First-principles data

Crystal, System, Functional, Remark, Result
zinc blende AsGa, "Sb_Ga defect, charge +2, atom: As with 3 Ga at 2.50 Å and 1 Sb at 2.62 Å, 2.6 Å from the defect", PBEsol ΔSCF on r2SCAN geometries, "such values missed their lab check; one k-point can split like atoms by about 0.3 eV; less sure, as charge may have moved towards the hole", As 3d core-level binding energy shift from the defect-free crystal 0.91 eV
Al2O3 on the As-terminated (001) face of In0.5Ga0.5As, As atom (bonded to 2 Ga at 2.40 to 2.50 Å and 2 In at 2.64 to 2.72 Å; 3.2 Å from the defect's centre; 4.0 Å into the In0.5Ga0.5As from the interface) at O on As's site with added H (charge +2; 3.0 Å into the In0.5Ga0.5As from the interface) in a stack, HSE06 ΔSCF, atoms' shifts narrowly missed their lab check; one small model of the interface; the alloy is an ordered stand-in, As 3d core-level shift relative to the same atom in the defect-free structure 0.57 eV